rev-vdW-DF2 gives CH3C(CH)CH3 adsorbed on the Rh(111) surface a shortest interfacial C–Rh bond, adsorbate C to surface Rh of 2.00 Å, a shortest interfacial H–Rh bond, adsorbate H to surface Rh of 1.87 Å, a d_C–H of the adsorbed species of 1.18 Å and a longest C-C bond length in the adsorbate of 1.51 Å.

rev-vdW-DF2 gives CH2N on the Al/Rh-terminated (110) surface of RhAl a shortest interfacial C–Rh bond, adsorbate C to surface Rh of 2.28 Å, a shortest interfacial N–Al bond, adsorbate N to surface Al of 1.87 Å, a shortest interfacial N–Rh bond, adsorbate N to surface Rh of 2.11 Å, a d_C–H of the adsorbed species of 1.10 Å and a d_C–N of the adsorbed species of 1.34 Å.